Computed values

At the r2SCAN+SOC level, Sr2Pd [No. 139] shows a mean atomic volume of 34.7 Å³ per atom.
According to hybrid DFT (HSE06), MgCN2 [P63/mmc] has a calculated energy band gap of 4.94 eV.